First-principles data

When interstitial H in BeCN2 (I-42d) is calculated with r2SCAN with HSE06 band edges, the transition level above valence band (+1/-1) is 2.88 eV and the transition level below conduction band (+1/-1) is 2.93 eV.
We ran HSE06 on a (111)-oriented surface of cubic BaF2 (terminated by F over Ba, from the bulk band edges) and found that its electron affinity is 0.16 eV.